Computed values

PBE+D3(BJ) gives ordered PtS0.5Se1.5 [P-3m1] (P-3m1-ordered, unlike-pair fraction 12%) a volume of 19 Å³/atom.